Calculated properties

crystal	case	functional	minimum N–W separation [Å]	net atomic charge of the N solute from Bader analysis [e]	increase in normal expansion over the pure, solute-free grain boundary [Å]
N at the Σ3 (112) coherent twin (symmetric tilt about [11̄0]) in bcc W	interstitial, 2.71 solute atoms per nm²	DFT-r2SCAN	2.03	-1.66	0.10